{"formula": "Ta", "sg": "Im-3m", "case": "in biaxial tension in (110), equal strains in the plane, free along its normal", "xc": "r²SCAN", "relative volume change at 0.8% biaxial strain [%]": 0.7, "relative volume change at 2% biaxial strain [%]": 1.8, "relative volume change at 4% biaxial strain [%]": 3.2, "relative volume change at 6% biaxial strain [%]": 4.4}
{"formula": "CeO₂", "sg": "Fm-3m, #225", "case": "fluorite structure, uniaxial tension along [110], all other stress components relaxed", "xc": "r²SCAN", "remark": "past the first instability in r2SCAN", "volume change at 30% tensile strain [%]": 17.4, "volume change at 32.5% tensile strain [%]": 19.5, "volume change at 35% tensile strain [%]": 21.7}
{"formula": "NiAl", "sg": "Pm-3m, #221", "case": "(111) biaxial tension, equal in-plane strains, zero out-of-plane normal stress", "xc": "r²SCAN", "remark": "past the first instability in r2SCAN", "relative volume change at 10% biaxial strain [%]": 17.2, "relative volume change at 12% biaxial strain [%]": 21.0, "relative volume change at 14% biaxial strain [%]": 24.9, "relative volume change at 16% biaxial strain [%]": 28.9, "relative volume change at 18% biaxial strain [%]": 33.0, "relative volume change at 20% biaxial strain [%]": 37.2}
{"formula": "C", "sg": "Fd-3m", "case": "in tension along [110], other stresses relaxed", "xc": "r²SCAN", "volume change at 15% tensile strain [%]": 13.1, "volume change at 17.5% tensile strain [%]": 15.2}
{"formula": "MgO", "sg": "Fm-3m, #225", "case": "shear plane (001), shear direction [110], remaining stresses zero", "xc": "r²SCAN", "volumetric strain at a shear strain of 21% [%]": 1.2, "volumetric strain at a shear strain of 24.5% [%]": 2.2, "volumetric strain at a shear strain of 26.2% [%]": 2.8, "volumetric strain at a shear strain of 28% [%]": 3.7}
{"formula": "InP", "sg": "F-43m", "case": "under a constant hydrostatic pressure of 8 GPa, in shear on (111) along [11-2], other stresses relaxed, stress and strain counted from the hydrostatic state", "xc": "r²SCAN", "volumetric strain at a shear strain of 1.4% [%]": 0.0, "volumetric strain at a shear strain of 3.5% [%]": 0.0, "volumetric strain at a shear strain of 7% [%]": -0.2, "volumetric strain at a shear strain of 10.5% [%]": -0.4, "volumetric strain at a shear strain of 14% [%]": -0.7, "volumetric strain at a shear strain of 17.5% [%]": -1.1}
{"formula": "SiO₂", "sg": "P3₁21, #152", "case": "alpha-quartz lattice, isotropic in-plane tensile strain on (11-20), stress-free in the perpendicular direction", "xc": "r²SCAN", "relative volume change at 6.5% biaxial strain [%]": 12.3, "relative volume change at 7% biaxial strain [%]": 12.8, "relative volume change at 8% biaxial strain [%]": 13.8, "relative volume change at 10% biaxial strain [%]": 15.7, "relative volume change at 12% biaxial strain [%]": 17.5, "relative volume change at 14% biaxial strain [%]": 19.1}
{"formula": "Ru", "sg": "P6₃/mmc, #194", "case": "uniaxial strain ⊥ (10-10), zero transverse strain", "xc": "r²SCAN", "remark": "past the first instability in r2SCAN", "volume change at 15% tensile strain [%]": 15.0, "volume change at 18% tensile strain [%]": 18.0, "volume change at 19.4% tensile strain [%]": 19.4, "volume change at 21% tensile strain [%]": 21.0, "volume change at 24% tensile strain [%]": 24.0}
{"formula": "Ir", "sg": "Fm-3m, #225", "case": "shear plane (001), shear direction [100], remaining stresses zero", "xc": "r²SCAN", "volumetric strain at a shear strain of 1.4% [%]": 0.0, "volumetric strain at a shear strain of 3.5% [%]": 0.1, "volumetric strain at a shear strain of 7% [%]": 0.5, "volumetric strain at a shear strain of 10.5% [%]": 1.1}
{"formula": "TiN", "sg": "Fm-3m, #225", "case": "(110)[1-10] shear at a constant hydrostatic pressure of 8 GPa, other stress components relaxed, stress and strain relative to the hydrostatic state", "xc": "r²SCAN", "remark": "past the first instability in r2SCAN", "volumetric strain at a shear strain of 14% [%]": 2.9, "volumetric strain at a shear strain of 17.5% [%]": 4.4, "volumetric strain at a shear strain of 21% [%]": 6.0, "volumetric strain at a shear strain of 24.5% [%]": 7.8, "volumetric strain at a shear strain of 28% [%]": 9.6}
{"formula": "GaN", "sg": "P6₃mc, #186", "case": "wurtzite-type, uniaxial tensile stress ∥ [2-1-10] added to a fixed isotropic tension of 2 GPa, cell otherwise relaxed, stress and strain taken from the prestressed state", "xc": "r²SCAN", "volume change at 1% tensile strain [%]": 0.5, "volume change at 2.5% tensile strain [%]": 1.3, "volume change at 5% tensile strain [%]": 2.5, "volume change at 7.5% tensile strain [%]": 3.6, "volume change at 10% tensile strain [%]": 4.7, "volume change at 12.5% tensile strain [%]": 5.7}
{"formula": "RuAl", "sg": "Pm-3m, #221", "case": "[111] tensile test at a constant confining pressure of 8 GPa, other stresses relaxed, stress and strain measured from the hydrostatically compressed state", "xc": "r²SCAN", "remark": "run without spin, though a magnetic state lies lower at the highest stress; past the first instability in r2SCAN", "volume change at 15% tensile strain [%]": 6.5, "volume change at 17.5% tensile strain [%]": 7.4, "volume change at 20% tensile strain [%]": 8.2, "volume change at 22.5% tensile strain [%]": 8.9, "volume change at 25% tensile strain [%]": 9.8, "volume change at 27.5% tensile strain [%]": 10.6}
{"formula": "W", "sg": "Im-3m", "case": "under a constant hydrostatic pressure of 4 GPa, in tension along [111], other stresses relaxed, stress and strain counted from the hydrostatic state", "xc": "r²SCAN", "volume change at 30% tensile strain [%]": 12.1}
{"formula": "InSb", "sg": "F-43m, #216", "case": "tensile loading in the [110] direction, uniaxial stress state", "xc": "r²SCAN", "volume change at 15% tensile strain [%]": 5.0, "volume change at 17.5% tensile strain [%]": 5.3, "volume change at 20% tensile strain [%]": 5.2, "volume change at 22.5% tensile strain [%]": 4.0, "volume change at 23.8% tensile strain [%]": 3.2, "volume change at 25% tensile strain [%]": 1.1}
{"formula": "NiSi", "sg": "Pnma, #62", "case": "MnP prototype, b < a < c setting, isotropic in-plane tensile strain in (001), perpendicular direction free to relax", "xc": "r²SCAN", "relative volume change at 0.8% biaxial strain [%]": 0.9, "relative volume change at 2% biaxial strain [%]": 2.1, "relative volume change at 4% biaxial strain [%]": 3.8, "relative volume change at 6% biaxial strain [%]": 4.9, "relative volume change at 8% biaxial strain [%]": 5.6, "relative volume change at 9% biaxial strain [%]": 6.2}
{"formula": "WSi₂", "sg": "I4/mmm, #139", "case": "C11b structure, (013)[100] shear, all other stress components relaxed", "xc": "r²SCAN", "volumetric strain at a shear strain of 19% [%]": 3.3, "volumetric strain at a shear strain of 21% [%]": 4.2, "volumetric strain at a shear strain of 24.5% [%]": 6.7}
{"formula": "CoSi2", "sg": "Fm-3m", "case": "fluorite-type structure, in uniaxial strain normal to (110), lateral lattice held", "xc": "r²SCAN", "remark": "past the first instability in r2SCAN", "volume change at 15% tensile strain [%]": 15.0, "volume change at 18% tensile strain [%]": 18.0, "volume change at 21% tensile strain [%]": 21.0, "volume change at 24% tensile strain [%]": 24.0, "volume change at 27% tensile strain [%]": 27.0, "volume change at 30% tensile strain [%]": 30.0}
{"formula": "Si", "sg": "Fd-3m, #227", "case": "shear plane (110), shear direction [001], remaining stresses zero", "xc": "r²SCAN", "volumetric strain at a shear strain of 21% [%]": -0.4, "volumetric strain at a shear strain of 24.5% [%]": -0.9, "volumetric strain at a shear strain of 28% [%]": -1.0, "volumetric strain at a shear strain of 31.5% [%]": -1.1, "volumetric strain at a shear strain of 33.2% [%]": -1.1, "volumetric strain at a shear strain of 35% [%]": -21.3}
{"formula": "Rh", "sg": "Fm-3m, #225", "case": "compressive loading in the [100] direction, uniaxial stress state", "xc": "r²SCAN", "dilatation ΔV/V_0 at an applied compressive strain of 0.8% [%]": -0.3, "dilatation ΔV/V_0 at an applied compressive strain of 2% [%]": -0.7, "dilatation ΔV/V_0 at an applied compressive strain of 4% [%]": -1.4, "dilatation ΔV/V_0 at an applied compressive strain of 6% [%]": -1.8, "dilatation ΔV/V_0 at an applied compressive strain of 8% [%]": -2.2, "dilatation ΔV/V_0 at an applied compressive strain of 10% [%]": -2.4}
{"formula": "Al", "sg": "Fm-3m, #225", "case": "compressive loading in the [111] direction, uniaxial stress state", "xc": "r²SCAN", "remark": "past the first instability in r2SCAN", "dilatation ΔV/V_0 at an applied compressive strain of 14% [%]": -0.5, "dilatation ΔV/V_0 at an applied compressive strain of 15% [%]": 0.6, "dilatation ΔV/V_0 at an applied compressive strain of 16% [%]": 2.0}
{"formula": "WC", "sg": "P-6m2, #187", "case": "WC-type crystal, [2-1-10] tensile test, cell otherwise free to relax", "xc": "r²SCAN", "volume change at 15% tensile strain [%]": 7.9, "volume change at 17.5% tensile strain [%]": 9.1, "volume change at 20% tensile strain [%]": 10.3, "volume change at 22.5% tensile strain [%]": 11.2, "volume change at 25% tensile strain [%]": 11.5, "volume change at 27.5% tensile strain [%]": 11.9}
{"formula": "AlN", "sg": "P6₃mc, #186", "case": "ordered Si-for-Al substitution (1 per 8 Al sites), hexagonal wurtzite, P3m1-symmetric Al₇SiN₈ cell with no net charge, stretched along [0001], free of lateral and shear stress", "xc": "r²SCAN", "remark": "run without spin, though a magnetic state lies lower at the highest stress", "volume change at 1% tensile strain [%]": 0.5, "volume change at 2.5% tensile strain [%]": 1.3, "volume change at 5% tensile strain [%]": 2.9, "volume change at 7.5% tensile strain [%]": 4.6, "volume change at 10% tensile strain [%]": 6.6, "volume change at 12.5% tensile strain [%]": 8.4}
{"formula": "Nb", "sg": "Im-3m", "case": "in shear on (110) along [1-11], other stresses relaxed", "xc": "r²SCAN", "remark": "the structure may change to another form before the highest stress", "volumetric strain at a shear strain of 17.5% [%]": 0.8, "volumetric strain at a shear strain of 21% [%]": 1.2, "volumetric strain at a shear strain of 22.8% [%]": 1.4, "volumetric strain at a shear strain of 24.5% [%]": 1.5}
{"formula": "MoSi2", "sg": "I4/mmm", "case": "C11b structure, in tension along [111], other stresses relaxed", "xc": "r²SCAN", "volume change at 1% tensile strain [%]": 0.7, "volume change at 2.5% tensile strain [%]": 1.8, "volume change at 5% tensile strain [%]": 3.6, "volume change at 7.5% tensile strain [%]": 5.5, "volume change at 10% tensile strain [%]": 7.3}